Calculated properties

Formula & Space group & Functional & Result \\
\hline
layered LiCoO2 & R-3m & DFT-r2SCAN & electronic contribution to the dielectric constant 6.00; frequency of the lowest-lying optic mode at the zone centre 248 1/cm; highest zone-centre vibrational frequency including the LO shift 686 1/cm; average frequency ω_avg of the polar lattice vibrations 329 1/cm \\
BaCd₂I₆ & P2/c, #13 & DFT-r2SCAN & electronic contribution to the dielectric constant 4.04 \\
Pd3Sc2Te3 & Imm2 & DFT-r2SCAN & electronic contribution to the dielectric constant 14.93 \\
PbTi(BO3)2 & R-3 & DFT-HSE06 & electronic contribution to the dielectric constant 4.26; frequency of the lowest-lying optic mode at the zone centre 58 1/cm; highest zone-centre vibrational frequency including the LO shift 1393 1/cm \\
NaBaP & P4/nmm, #129 & DFT-r2SCAN & electronic contribution to the dielectric constant 7.71 \\
TlAcTe₂ & I4₁/amd, #141 & DFT-r2SCAN & electronic contribution to the dielectric constant 8.49 \\
Ba2ZrTiO6 & P4mm & DFT-r2SCAN & electronic contribution to the dielectric constant 4.83; frequency of the lowest-lying optic mode at the zone centre 90 1/cm; highest zone-centre vibrational frequency including the LO shift 756 1/cm; average frequency ω_avg of the polar lattice vibrations 160 1/cm \\
Ba₂PtTe & Fm3̄m, #225 & DFT-r2SCAN & electronic contribution to the dielectric constant 11.34 \\
potassium hexafluoroarsenate & R3m, #160 & DFT-r2SCAN & electronic contribution to the dielectric constant 1.80 \\
cesium hexafluorohafnate & P3̄m1, #164 & DFT-r2SCAN & electronic contribution to the dielectric constant 2.23; frequency of the lowest-lying optic mode at the zone centre 56 1/cm; highest zone-centre vibrational frequency including the LO shift 581 1/cm \\
NaVO3 & R3m & DFT-r2SCAN & electronic contribution to the dielectric constant 5.15; frequency of the lowest-lying optical mode 149 1/cm; highest zone-centre vibrational frequency including the LO shift 936 1/cm; Na vibrational wavenumber (in phase with its own images) 155 1/cm \\
lead uranate & R3̄m, #166 & DFT-r2SCAN & electronic contribution to the dielectric constant 7.15 \\
Zr3TiO8 & I-42m & DFT-r2SCAN & electronic contribution to the dielectric constant 5.26; frequency of the lowest-lying optic mode at the zone centre 103 1/cm; highest zone-centre vibrational frequency including the LO shift 799 1/cm; average frequency ω_avg of the polar lattice vibrations 129 1/cm \\
cubic cesium tin trichloride & - & DFT-r2SCAN & electronic contribution to the dielectric constant 4.90; frequency of the lowest-lying optic mode at the zone centre -78 1/cm; highest zone-centre vibrational frequency including the LO shift 215 1/cm \\
GeICl & Pnma, #62 & DFT-r2SCAN & electronic contribution to the dielectric constant 5.54 \\
zirconium nitride iodide & C2/c, #15 & DFT-r2SCAN & electronic contribution to the dielectric constant 5.56 \\